Calculated properties

Crystal	Space group	System	Theory	Volume [Å³/atom]
PtO(NO3)2	P2_1, No. 4	-	r2SCAN+rVV10	12.0
BiV2O6	P2_1/m, No. 11	-	DFT (r2SCAN)	12.1
Ti5Ni8Ga3	Pm-3m, No. 221	-	DFT-PBEsol	12.6
RbTiCdAs2	P4_222, No. 93	-	DFT (r2SCAN)	27.8
Ti2Ga2N	R-3m, No. 166	-	DFT (r2SCAN)	14.0
Rh2OS2	R-3m, No. 166	-	r2SCAN+rVV10	14.6
Ca3MoO5	P2_1/c, No. 14	-	DFT (r2SCAN)	12.9
BaCaGe2O6	P-1, No. 2	no spin	DFT (r2SCAN)	15.2
Cu2GeSiO6	Pmma	-	r2SCAN+U	11.8
Ca2SnI3	P-3m1, No. 164	-	r2SCAN+rVV10	37.5
Pd3Hg5Te	P-4m2, No. 115	-	r2SCAN+rVV10	22.1
AlTi2N3	Immm, No. 71	-	DFT (r2SCAN)	9.1